| compound | space group | system | functional | remark | substitution energy [eV] |
|---|---|---|---|---|---|
| HfSn3S2Se6 | P3m1 | point defect As_Se (site 3 of 6), site fraction 1/18 | vdW-DF-C09 | doubtful: it includes the strain energy of another functional's geometry | 2.00 |